Calculated properties

Task: estimate the GGA-PBEsol result for V2Cu3Ni3 (Pmmm) (+1.2% uniaxial strain along [010]).
Answer: cell volume per atom 11.6 Å3/atom

Task: estimate the GGA-PBEsol result for MnGa2Al6 (P-62m).
Answer: cell volume per atom 15.6 Å3/atom

Q: What does GGA-PBEsol give for Cu2Cr3NbS8 (R-3m)?
A: The cell volume per atom is 16.6 Å3/atom.

Task: estimate the PET-OMat-S (machine-learned potential) result for Nb4Re (I4/m).
Answer: cell volume per atom 17.5 Å3/atom